First-principles data

When Sb solute in Al3Ti (space group I4/mmm, No. 139) (rich limits from the elemental reference phases or the onset of spontaneous vacancy formation, neglecting secondary compound phases) is calculated with r2SCAN (remark: this method missed its lab check; this route is in doubt), the equilibrium activation energy of diffusion by Al vacancies, from its most stable site (Ti-rich) is 2.65 eV and the equilibrium activation energy of diffusion by Al vacancies, from its most stable site (Al-rich) is 3.23 eV.